Within DFT (PBEsol), VTaC₂ (space group R-3m, No. 166) is found to have a density of states within about 0.2 eV of the Fermi level of 0.396 states/eV per atom and a mean Fermi velocity of 5.037 10⁵ m/s.
ZnHgMg₂Se₄ (010) (space group Cm, No. 8) (thickness t = 8.4 Å) was studied in DFT (PBEsol), where its electron affinity equals 4.19 eV.
As measured, ZnO (P63mc) has an ionisation energy of 8 eV (approximate). Within PBE+D3(BJ)+U, zinc-blende ZnO (110) (thickness t = 9.8 Å) is found to have an ionization energy of 6.29 eV.
I substituting for Te (site 3 of 3) in W2SeTe3 (space group P3m1) (1 in 12) was studied in rev-vdW-DF2 (remark: doubtful), where its substitution energy equals 0.72 eV.
Within DFT (PBEsol), GdY2Fe9 (space group R3m) is found to have a density of states within about 0.4 eV of the Fermi level of 1.102 states/eV per atom, a spin polarisation near the Fermi level of -20.64 % and a largest spin moment on one atom of 6.721 μB.
Ni₃Ru (100) (space group Pmmn, No. 59) (thickness t = 8.2 Å) was studied in DFT-LDA, where its work function equals 5.49 eV.
NiPtGeSi (space group P4mm, No. 99) was studied in DFT (PBE), where its bulk modulus equals 148 GPa.
A 2D form of α-bismuth selenide (number of layers: 2) was studied in DFT-LDA, where its ionization energy equals 5.91 eV.
Within DFT (PBEsol), the (100) surface of Cu2NCl (space group C2) (9.5 Å film) is found to have a surface energy of 0.69 J/m2.
Within DFT (r2SCAN), the (10-10) surface of wurtzite GaSb (space group P63mc) (14.9 Å film) is found to have a mean distance to the nearest neighbour of 2.632 Å, a distance between the film's outermost nuclei of 13.05 Å and a shortest distance between two atoms of 2.571 Å.
Within WC, the (110) surface of zinc-blende GaN (space group F-43m) (11.3 Å film) (remark: doubtful: it includes the strain energy of another functional's geometry) is found to have a surface energy of 2.01 J/m2.
A neutral W interstitial in W4S5Se3 (space group P3m1) (36-atom cell) was studied in vdW-DF-cx, where its computed gap between filled and empty levels equals 0.000 eV.
Experiment gives Co (Fm-3m) a mean surface energy of 1.95 J/m² (solid-vapour, near melting point). dhcp cobalt (0001) (thickness t = 13.9 Å) was studied in DFT-LDA (remark: doubtful: it includes the strain energy of another functional's geometry), where its surface energy equals 2.67 J/m2.
The (010) surface of HfZrSe4 (space group P21/m) (4.0 Å film) was studied in DFT (PBEsol), where its ionization energy equals 5.88 eV.
Within RPBE, AlAg (001) (space group I4₁/amd, No. 141) (thickness t = 12.5 Å) (remark: doubtful: it includes the strain energy of another functional's geometry) is found to have a surface energy of 0.81 J/m2.
CdZnSeTe (space group R3m) was studied in Stillinger-Weber (force field), where its volume equals 27.8 Å³/atom.